First-principles data

Ni7Rh2O10 in P-1, triclinic, (2-21) surface plane | DFT-r2SCAN | adsorption energy of H2O by r2SCAN: -1.03 eV | adsorption energy of NH3 by r2SCAN: -1.51 eV | adsorption energy of H2O less that of NH3 by r2SCAN: 0.48 eV
MnCo2Si2 in P-3m1, trigonal, (0001) surface plane, slab: large | DFT-r2SCAN | adsorption energy of H2O by r2SCAN: -0.31 eV
ζ-Cu10Sb3, (11-20) surface plane | DFT-r2SCAN | adsorption energy of H2O by r2SCAN: -0.52 eV | adsorption energy of NH3 by r2SCAN: -0.84 eV | adsorption energy of H2O less that of NH3 by r2SCAN: 0.32 eV
TmRh2Si in Cmcm, orthorhombic, (010) surface plane, slab: large | DFT-r2SCAN | adsorption energy of H2O by r2SCAN: -0.71 eV | adsorption energy of NH3 by r2SCAN: -0.87 eV | adsorption energy of H2O less that of NH3 by r2SCAN: 0.16 eV
Ni12Pd4B in Im-3m, cubic, (111) surface plane, slab: large | DFT-r2SCAN | adsorption energy of H2O by r2SCAN: -0.59 eV | adsorption energy of NH3 by r2SCAN: -1.24 eV | adsorption energy of H2O less that of NH3 by r2SCAN: 0.65 eV
Ir8Ge7B in Pm, monoclinic, (021) surface plane, slab: large | DFT-r2SCAN | adsorption energy of H2O by r2SCAN: -0.45 eV | adsorption energy of NH3 by r2SCAN: -0.88 eV | adsorption energy of H2O less that of NH3 by r2SCAN: 0.43 eV
CsTi2W5Si14N28 in Pm, monoclinic, (010) surface plane, slab: large | DFT-r2SCAN | adsorption energy of H2O by r2SCAN: -0.69 eV
W2Si in P4/nmm, (001) surface, slab: large | DFT-r2SCAN | adsorption energy of H2O by r2SCAN: -0.31 eV
Ti2Re2Rh2AlSi2 in I4/mmm, tetragonal, (001) surface plane, slab: large | DFT-r2SCAN | adsorption energy of H2O by r2SCAN: -0.79 eV
Mo3OsPt2 in Pmma, orthorhombic, (100) surface plane, slab: large | DFT-r2SCAN | adsorption energy of H2O by r2SCAN: -0.90 eV | adsorption energy of NH3 by r2SCAN: -1.33 eV | adsorption energy of H2O less that of NH3 by r2SCAN: 0.42 eV
MgNiIr5CdB2 in Cmmm, orthorhombic, (010) surface plane | DFT-r2SCAN | adsorption energy of H2O by r2SCAN: -0.84 eV | adsorption energy of NH3 by r2SCAN: -1.22 eV | adsorption energy of H2O less that of NH3 by r2SCAN: 0.38 eV
W2Al in P4/nmm, tetragonal, (001) surface plane, slab: large | DFT-r2SCAN | adsorption energy of H2O by r2SCAN: -0.62 eV | adsorption energy of NH3 by r2SCAN: -0.89 eV | adsorption energy of H2O less that of NH3 by r2SCAN: 0.27 eV
Na3Ti14N18 in P-31m, trigonal, (0001) surface plane | DFT-r2SCAN | adsorption energy of H2O by r2SCAN: -0.99 eV
CaCu7O12 in Im-3, cubic, (110) surface plane | DFT-r2SCAN | adsorption energy of H2O by r2SCAN: -0.88 eV | adsorption energy of NH3 by r2SCAN: -1.40 eV | adsorption energy of H2O less that of NH3 by r2SCAN: 0.52 eV
Ni3Pt5 in P-3m1, trigonal, (0001) surface plane, slab: large | DFT-r2SCAN | adsorption energy of H2O by r2SCAN: -0.34 eV | adsorption energy of NH3 by r2SCAN: -1.08 eV | adsorption energy of H2O less that of NH3 by r2SCAN: 0.74 eV
W2Re in I4/mmm, tetragonal, slab: large | DFT-r2SCAN | adsorption energy of H2O by r2SCAN: -0.83 eV
γ-MoC in P-6m2, (10-10) surface, slab: large | DFT-r2SCAN | adsorption energy of H2O by r2SCAN: -1.04 eV | adsorption energy of NH3 by r2SCAN: -1.14 eV | adsorption energy of H2O less that of NH3 by r2SCAN: 0.10 eV
MnP-type iridium monosilicide, (011) surface plane, slab: large | DFT-r2SCAN | adsorption energy of H2O by r2SCAN: -0.75 eV | adsorption energy of NH3 by r2SCAN: -1.25 eV | adsorption energy of H2O less that of NH3 by r2SCAN: 0.50 eV
Ni3Ir3B5 in Cmcm, orthorhombic, (106) surface plane, slab: large | DFT-r2SCAN | adsorption energy of H2O by r2SCAN: -0.68 eV | adsorption energy of NH3 by r2SCAN: -1.03 eV | adsorption energy of H2O less that of NH3 by r2SCAN: 0.36 eV
Ni6B5 in Cmcm, (130) surface, slab: large | DFT-r2SCAN | adsorption energy of H2O by r2SCAN: -0.69 eV | adsorption energy of NH3 by r2SCAN: -1.20 eV | adsorption energy of H2O less that of NH3 by r2SCAN: 0.51 eV
τ-boride Ni21Sn2B6, (111) surface plane, slab: large | DFT-r2SCAN | adsorption energy of H2O by r2SCAN: -0.70 eV | adsorption energy of H2O less that of NH3 by r2SCAN: 0.37 eV
modified-fluorite ruthenium dioxide, (111) surface plane | DFT-r2SCAN | adsorption energy of H2O by r2SCAN: -1.28 eV | adsorption energy of NH3 by r2SCAN: -1.56 eV | adsorption energy of H2O less that of NH3 by r2SCAN: 0.28 eV
Mo6Re in C2/m, monoclinic, (001) surface plane, slab: large | DFT-r2SCAN | adsorption energy of H2O by r2SCAN: -0.61 eV | adsorption energy of NH3 by r2SCAN: -1.11 eV | adsorption energy of H2O less that of NH3 by r2SCAN: 0.49 eV
PtCu in Fd-3m, cubic, (111) surface plane, slab: large | DFT-r2SCAN | adsorption energy of H2O by r2SCAN: -0.41 eV | adsorption energy of NH3 by r2SCAN: -0.98 eV | adsorption energy of H2O less that of NH3 by r2SCAN: 0.58 eV
YCu6O8Cl in Fm-3m, (111) surface | DFT-r2SCAN | adsorption energy of H2O by r2SCAN: -0.75 eV | adsorption energy of NH3 by r2SCAN: -1.10 eV | adsorption energy of H2O less that of NH3 by r2SCAN: 0.35 eV
RhPt5Ge2 in P2/m, monoclinic, (110) surface plane | DFT-r2SCAN | adsorption energy of H2O by r2SCAN: -0.56 eV | adsorption energy of NH3 by r2SCAN: -1.10 eV | adsorption energy of H2O less that of NH3 by r2SCAN: 0.54 eV
Cu7O4 in R-3m, rhombohedral, (10-11) surface plane, slab: large | DFT-r2SCAN | adsorption energy of H2O by r2SCAN: -0.67 eV
CoIrP in F-43m, cubic, (210) surface plane, slab: large | DFT-r2SCAN | adsorption energy of H2O by r2SCAN: -0.76 eV | adsorption energy of NH3 by r2SCAN: -1.35 eV | adsorption energy of H2O less that of NH3 by r2SCAN: 0.60 eV
WRe2Ni9 in P63/mmc, hexagonal, (10-10) surface plane, slab: large | DFT-r2SCAN | adsorption energy of H2O by r2SCAN: -0.55 eV | adsorption energy of NH3 by r2SCAN: -1.07 eV | adsorption energy of H2O less that of NH3 by r2SCAN: 0.53 eV
PbCu4Au3O12 in Im-3, cubic, (110) surface plane, slab: large | DFT-r2SCAN | adsorption energy of H2O by r2SCAN: -0.80 eV | adsorption energy of NH3 by r2SCAN: -2.06 eV | adsorption energy of H2O less that of NH3 by r2SCAN: 1.26 eV
MoSi2 (molybdenum disilicide) in Pnma, orthorhombic, (102) surface plane, slab: large | DFT-r2SCAN | adsorption energy of H2O by r2SCAN: -0.50 eV | adsorption energy of NH3 by r2SCAN: -0.99 eV | adsorption energy of H2O less that of NH3 by r2SCAN: 0.50 eV
Co5Pd10B in I4, tetragonal, (213) surface plane, slab: large | DFT-r2SCAN | adsorption energy of H2O by r2SCAN: -0.59 eV | adsorption energy of NH3 by r2SCAN: -0.92 eV | adsorption energy of H2O less that of NH3 by r2SCAN: 0.33 eV